Q: What does rev-vdW-DF2 give for CH₃OH adsorbed on Ru(0001) with an O precoverage of 9.8 nm⁻² (1.02 nm² cell)?
A: The sum of net atomic Bader charges over the adsorbate is 0.12 e, the adsorption-induced work function change is -0.89 eV and the largest harmonic frequency of the adsorbed species is 3441 cm⁻¹.

Task: estimate the HSE06 hybrid DFT result for a nitrogen–vacancy defect pair (NO–VZn) in wurtzite ZnO (net spin 1 μB at charge +2 and 2 μB at charge +1) (remark: one charge is never the lowest (negative U); the same atoms are lower as another defect; it has rearranged away from the named sites).
Answer: ΔQ (+2/+1) 12.52 amu^½ Å and largest atomic displacement between the +2 and +1 charge states 1.74 angstrom

Q: What does r²SCAN+rVV10//rev-vdW-DF2 give for CH₂CHC* → CHCHC* + H* on Ir(100) (remark: not checked against measurements)?
A: The ΔE of reaction with adsorbates at infinite separation is -0.26 eV.

Task: estimate the LAK on r²SCAN geometries result for an O atom (bonded to 2 In and 1 Ga at 1.77 to 2.11 Å) in amorphous In-Ga oxide (In:Ga = 2:1) (defect-free, quenched sample 4) (remark: such values missed their lab check; a learned potential made the glass; the sign means little, as η is near 1).
Answer: ¹⁷O quadrupolar coupling constant C_Q 4.66 MHz

Task: estimate the LAK on r²SCAN geometries result for an O atom (bonded to 2 In and 1 Ga at 1.86 to 2.20 Å) in a-In–Ga–Zn–O with cation ratio In:Ga:Zn = 3:2:1 (defect-free, quenched sample 7) (remark: such values missed their lab check; a learned potential made the glass).
Answer: ¹⁷O quadrupolar coupling constant C_Q -3.18 MHz

Q: What does HSE06 hybrid DFT give for Zn_Al defect near the interface between amorphous Al₂O₃ and the amorphous InGaZnO₄ beneath it (2.0 Å into the amorphous Al2O3 from interface 2, at a site bonded to 4 O) (remark: one site in one model; a metastable level; the glass itself may hold the carrier; this method missed its lab check)?
A: The trap energy ET − EV for the 0/-1 transition, with respect to the a-InGaZnO₄ valence band is 0.95 eV, the (0/-1) charge transition level below the CBM of amorphous InGaZnO₄ is 1.67 eV, the trap energy ET − EV for the 0/-1 transition, with respect to the a-Al₂O₃ valence band is 0.75 eV and the (0/-1) charge transition level below the CBM of amorphous Al₂O₃ is 4.69 eV.

Task: estimate the harmonic transition-state theory on RPBE//rev-vdW-DF2 result for Al(C₂H₅)₃Cl(a) → Al(C₂H₅)₃(a) + Cl(a) on the Al-terminated (100) face of NiAl.
Answer: log10(k1/s⁻¹), forward step, T = 200 °C 7.9, log10(k1/s⁻¹), forward step, T = 300 °C 8.9, log10(k1/s⁻¹), forward step, T = 400 °C 9.6 and log10 of the reverse rate coefficient in s⁻¹ per surface site at 300 °C, for unit coverages of the reacting species 9.4

Q: What does r²SCAN + Landauer transport give for Mo substituting for Al at the Σ11 (113)[1-10] symmetric tilt grain boundary in L12 Al3Sc (1.81 solute atoms per nm²) (remark: this method missed its lab check on pure metals' clean boundaries; may not be converged)?
A: The increase in resistance-area product over the clean boundary is -0.1 fΩ m², the Sharvin-corrected specific resistance is 1.64 fΩ m², the mean probability of electron backscattering at the interface is 48.5 % and the G/A (Landauer) is 0.2950 ×10¹⁵ S/m².

Task: estimate the r²SCAN+rVV10 result for a surface O atom (bonded to H and Al, and to Ga of the adsorbate; donating an H bond to O; level with the adsorbate-free surface's top heavy atom) beside intact adsorbed GaMe3 on (10-10) surface of AlN with one OH group bound to each outermost aluminum atom and one hydrogen atom to each outermost nitrogen atom (coverage 1.08 per nm²) (remark: the surface is metastable, as it has a lower form).
Answer: O-H bond distance 0.99 angstrom, O-Al bond distance 1.76 angstrom, d(O–Ga_ads) 2.10 angstrom and length of the hydrogen bond donated to oxygen, measured between H and the acceptor 1.77 angstrom

Task: estimate the binary-encounter-Bethe (BEB) theory on G0W0 levels//ωB97X-D3(BJ) result for gaseous BH3(NMe3) (name: trihydrido(trimethylamine)boron) (remark: this method missed its lab check).
Answer: peak electron-impact total ionization cross section (TICS) 14.6 Å²

Q: What does transition-state theory on RPBE with PBEsol's prefactor give for a single Zn adatom at a close-packed step on vicinal Rh(100) (remark: the same calculation in r2SCAN+rVV10 missed its lab check on barriers)?
A: The step-edge diffusion hop rate per path along the lower side of the step at 25 °C is 660000 s⁻¹, the step-edge diffusion hop rate per path along the lower side of the step at 100 °C is 1.5e+07 s⁻¹, the step-edge diffusion hop rate per path along the lower side of the step at 250 °C is 5.6e+08 s⁻¹ and the step-edge diffusion hop rate per path along the lower side of the step at 400 °C is 4.1e+09 s⁻¹.

Task: estimate the PBEsol ΔSCF on r²SCAN geometries result for an arsenic–cadmium defect pair (AsN–CdGa) in α-GaN (charge +1, atom: Ga with 3 N at 1.91 to 1.95 Å and 1 As at 2.30 Å, 2.3 Å from the defect) (remark: such values missed their lab check, which had only other elements; less sure, as charge may have moved towards the hole).
Answer: Ga 2p core-level shift (CLS) referenced to the ideal bulk crystal 0.43 eV

Q: What does DD-PBE0 on HSE06 geometries give for C on O's site next to interstitial Na in alpha-quartz SiO2 (P3221) (charge 0, spin 1/2, about C1 symmetry, nucleus: Si with 3 O at 1.61 to 1.62 Å and 1 C at 1.82 Å, 1.82 Å from the atom with the most spin) (remark: the isotropic part lacks core polarization)?
A: The ²⁹Si Fermi contact term is 48.8 MHz and the ²⁹Si anisotropic hyperfine parameter b (with A∥ = a + 2b) is -1.29 MHz.

Task: estimate the rev-vdW-DF2//r²SCAN+rVV10 result for the removal of one surface atom as Ag(g) on F-adsorbed Ag(111) (θ = 27.8 F/nm², initially adsorbate-free surface) (0.86 nm² cell) (remark: not checked against measurements; a rebuilt layer, which a real surface needn't reach; an upper bound).
Answer: energy of removal at the most favourable site found, using surface ligands where any are needed 2.81 eV

Task: estimate the r²SCAN+rVV10 on r²SCAN geometries result for Sn_i in amorphous Si₄O₅N₂ (charge +1, Fermi level at mid-gap, mean over cells' lowest sites) (remark: not checked against measurements; a learned potential made the glass; charge or spin leaves the guest in some cells).
Answer: E_sol vs. bulk Sn 1.30 eV and solution energy relative to an isolated Sn atom -2.09 eV

Task: estimate the r²SCAN+rVV10 on rescaled rev-vdW-DF2 geometries result for Co/Si-terminated CoSi₂(110) with one Co atom 3.8 Å below the surface replaced by Nb (remark: the same calculation in rev-vdW-DF2 missed its lab check on pure metals; metastable, as the impurity lies lower away from the site).
Answer: incorporation energy of Nb in place of Co with respect to crystalline Nb and ferromagnetic crystalline Co 2.25 eV

Task: estimate the r2SCAN meta-GGA result for titanium-site platinum (PtTi) in tetragonal perovskite PbTiO₃.
Answer: nearest-neighbour Pt–O distance, charge state -4 2.01 angstrom and distance of the Pt atom from the lattice site, charge -4 1.14 angstrom

Q: What does HISS give for a near-interface Si vacancy bearing 4 H atoms in the HfO₂/Si(001) stack (3.1 Å into the Si from interface 1, the upper (001) face of Si against HfO2) (remark: one site in one model; shallow levels aren't counted; its depth differs with its charge)?
A: The thermodynamically stable charge state with the Fermi level at the Si valence band maximum is 2 e and the stable charge state with the Fermi level at the conduction band minimum of Si is 0.00 e.

Task: estimate the TASK result for an As vacancy near the interface of In₀.₅Ga₀.₅As strained in-plane to the InP(001) lattice (3.7 Å into the In0.5Ga0.5As from interface 1, at a site bonded to 2 Ga + 2 In) (remark: one site in one model; one charge is only metastable; not converged with the cell's size; the same calculation in HSE06 missed its lab check).
Answer: trap energy ET − EV for the -1/-2 transition, with respect to the In₀.₅Ga₀.₅As valence band 1.13 eV

Task: estimate the r²SCAN + harmonic transition-state theory result for S migration by the interstitial mechanism in ScAl (Pm-3m) (remark: not checked against measurements; the whole cell distorts at a saddle, so it may depend much on the cell's size; most of the impurity would be trapped at vacancies, so a measured diffusivity would be lower).
Answer: log10 of the diffusion coefficient in m²/s at 100 °C -21.1, log10 of the diffusion coefficient in m²/s at 400 °C -14.4, log10 of the diffusion coefficient in m²/s at 800 °C -11.3, effective activation energy of diffusivity, −kB d(ln D)/d(1/T), at 400 °C 1.12 eV and log10 of the diffusion pre-exponential factor D0 (m²/s) at 400 °C -6.0

Task: estimate the RPBE//r²SCAN+rVV10 result for the reaction SiH3CH3(g) + H* → SiH2CH3* + H2(g) (exchange with a surface group; the two bonds swap partners) at a surface Si atom on H-covered Si(111) (1.15 nm² cell) (remark: not checked against measurements).
Answer: pre-reaction adsorption energy, negative when bound 0.13 eV, reaction energy with both reactants and products at infinite separation 0.14 eV, reaction energy ΔE, separated reactants → adsorbed products (before desorption) 0.14 eV and E_des (product) 0.00 eV

Task: estimate the HSE06 hybrid DFT result for a tin–hydrogen defect pair (Sn_Hf–Hᵢ) in baddeleyite-type HfO₂ (net spin 1 μB at charge 0 and 0 μB at charge -1, in a metastable form at charge 0) (remark: one charge is never the lowest (negative U); it has rearranged away from the named sites; one vibration describes it poorly; such values missed their lab check).
Answer: Huang–Rhys factor S for relaxation in charge state 0 from the geometry of charge state -1 48, accepting-mode phonon energy ħΩ for charge state 0, along the 0/-1 configuration coordinate 29 meV, Huang–Rhys factor S for relaxation in charge state -1 from the geometry of charge state 0 46, accepting-mode phonon energy ħΩ for charge state -1, along the 0/-1 configuration coordinate 39 meV and emission linewidth at 0 K for electron capture by the 0 charge state 0.57 eV

Task: estimate the LAK on r²SCAN geometries result for an O atom (bonded to 1 In and 3 Zn; 2.79 Å from the defect) at an O vacancy with one H 4.0 Å away (charge -1; as H on metal; the missing O was bonded to 4 Zn; the metals nearest to the vacant site are In at 1.9 Å, Zn at 2.0 Å, Zn at 2.0 Å, Zn at 2.0 Å and In at 3.2 Å) in amorphous oxide of In and Zn in the atomic ratio 1:5 (remark: such values missed their lab check; a learned potential made the glass; it may ionize in a larger cell; metals trap two of the electrons, and in HSE06 such forms are almost never as stable as charge +1).
Answer: ¹⁷O quadrupolar coupling constant C_Q -2.09 MHz

Q: What does LAK on r²SCAN geometries give for an In atom (bonded to 6 O at 2.06 to 2.61 Å) in amorphous oxide of In and Zn in the atomic ratio 5:1 (defect-free, quenched sample 4) (remark: such values missed their lab check, which had only other elements; a learned potential made the glass)?
A: The ¹¹⁵In C_Q is 148 MHz.